When the SiF4 adsorbate on a Ni/Si-terminated NiSi(010) slab (bulk axes b < a < c) is calculated with optB88-vdW//rev-vdW-DF2 (remark: the same calculation in rev-vdW-DF2 missed its lab check), the adsorption energy ΔE_ads (exothermic negative) is -0.27 eV and the formation energy relative to HF(g), SiH4(g) and H2(g) is -5.63 eV.
We ran r²SCAN+rVV10 on AlMe3 adsorbed on GaN(10-10), with one OH on each top Ga and one H on each top N (undissociated, 1.01 molecules/nm²) (remark: not checked against measurements; counts from the monomer, though the vapour can be largely dimers) and found that its adsorbate binding energy E_b (more negative = stronger binding) is -1.55 eV.